Computed values

| formula | case | theory | remark | log10 of the binding constant at 25 °C |
|---|---|---|---|---|
| displacement of one H2O from aqueous [Al(H2O)6]³⁺ by C2H6O7P2²⁻ to form [Al(C2H6O7P2)(H2O)5]⁺ | ligand, in any protonation state: 1-hydroxyethane-1,1-diphosphonate | ωB97M-V/C-PCM//B3LYP-D4 with no outer waters | the same calculation in ωB97M-V/SMD missed its lab check | 32.6 |
| complexation reaction [RhCl5(H2O)]²⁻ + Cl⁻ = [RhCl6]³⁻ + H2O in water | - | LC-ωPBE-D3(BJ)/SMD//B3LYP-D4 with no outer waters | the same calculation in ωB97M-V/SMD missed its lab check; the method's mean absolute error on like measurements is 8.8 log units | -2.3 |
| the aqueous equilibrium [BiCl4(H2O)2]⁻ + Cl⁻ ⇌ [BiCl5(H2O)]²⁻ + H2O | - | PBE0-D3(BJ)/SMD//B3LYP-D4 with 12 explicit outer waters | the same calculation in ωB97M-V/SMD missed its lab check; the method's mean absolute error on like measurements is 2.2 log units; a species may have a lower form | -1.5 |
| reaction [Co(H2O)6]²⁺ + C4H4O5²⁻ ⇌ [Co(C4H4O5)(H2O)3] + 3 H2O in aqueous solution | ligand, in any protonation state: L-malate | PBE0-D3(BJ)/SMD//B3LYP-D4 with 12 explicit outer waters | the same calculation in ωB97M-V/SMD missed its lab check; the method's mean absolute error on like measurements is 2.2 log units | 8.7 |